First-principles data

Formula & Space group & Case & Method & Surface energy [J/m²] & observed \\
\hline
Sr₃As₂O₈(0001) surface & R3̄m & top layer Sr, then 3 O & r2SCAN meta-GGA & 0.69 & - \\
Cu₄Sc₃Si₄(121) surface & Immm & top layer Cu, then Si & r2SCAN meta-GGA & 1.53 & - \\
CoZnMgF₆(101̄2) surface & P3̄1c & top layer 2 F, then 2 F and ZnCo & r²SCAN+U & 0.62 & - \\
Nb5Cu4Si4 & I4/m & (100) surface, ending in half a plane of Si over Nb & r2SCAN meta-GGA & 2.32 & - \\
RuAuTe₄(001) surface & P2/m & top layer half a layer of Au, then Te & r²SCAN+rVV10 & 0.86 & - \\
SnAg₃P₇(010) surface & P2₁/m & top layer half a layer of AgSnP, then Ag & r2SCAN meta-GGA & 0.82 & - \\
Ir₂Sm₃Si₂(010) surface & Cmcm & top layer 2 Sm, then Ir & r2SCAN meta-GGA & 1.24 & - \\
Hf₂Ba₃S₇(101) surface & I4/mmm & top layer half a layer of S, then HfS, S and Ba & r²SCAN+rVV10 & 0.75 & - \\
InSbSe₂(0001) surface & R3̄m & top layer half a layer of In, then Se & r²SCAN+rVV10 & 0.34 & - \\
Ag₃F₈(111̄) surface & P2₁/c & top layer half a layer of F, then F, Ag, half a layer of F and F & r2SCAN meta-GGA & 0.23 & - \\
delta-WC(0001) surface & - & top layer half a layer of C, then W & r2SCAN meta-GGA & 4.65 & WC (P-6m2): mean surface energy 2.8 J/m² \\
BeLiP(100) surface & P4/nmm & top layer half a layer of BeLiP, then BeLiP & r2SCAN meta-GGA & 0.81 & - \\